Calculated properties

| crystal | case | functional | remark | impurity segregation energy with respect to the substitutional position in bulk Rh (negative = attractive) [eV] |
|---|---|---|---|---|
| Mo at the Σ5 (210)[001] symmetric tilt grain boundary in fcc Rh | substituting on the most compressed Rh site, one solute atom per 0.81 nm² | r²SCAN | this method missed its lab check | -0.06 |